crystal & space group & case & functional & remark & result \\
\hline
NaZr3O6 & Cm & - & SevenNet-l3i5 (machine-learned potential) & without LO-TO splitting & highest optical phonon frequency at Γ 514 1/cm \\
Al$_6$ZnMgEu$_2$ & C222 & biaxial ε$_∥$ = +1.5%, (100) plane & GGA-PBEsol & - & volume 21.2 Å3/atom \\
C14H12N2S4 & P-1 & - & HSEsol & - & calculated band gap E$_g$ 1.59 eV \\
Cu$_3$Pt$_2$Ni & Pmmm & - & GGA-PBEsol & - & volume 12.5 Å3/atom \\
Cr$_2$TiHf$_3$Si$_4$ & Amm2 & under uniaxial strain of +2% in the [100] direction & AM05 & - & density of states within about 0.2 eV of the Fermi energy 0.559 states/eV per atom \\
Cd2Pd6B & Fm-3m & - & HSE & - & density of states within about 0.2 eV of the Fermi energy 0.190 states/eV per atom \\
Hg$_2$Cd$_5$STe$_6$ & Cm & biaxial ε$_∥$ = -1.2%, (001) plane & HSE & - & a-axis lattice constant 14.98 Å; unit-cell edge length b 4.525 Å; c-axis length 13.89 Å; ρ 6.245 g/cm3; mean NN distance 2.751 Å; distance from tellurium to the closest atom in its first coordination shell 2.813 Å \\
Al$_6$TeSe$_2$S$_3$ & P3m1 & - & MACE-MPA-0+D3(BJ) (machine-learned potential) & - & volume 23.8 Å3/atom \\